SrCaPd2O6 [Amm2, No. 38]; DFT (PBEsol); V/N: 11.6 Å³ per atom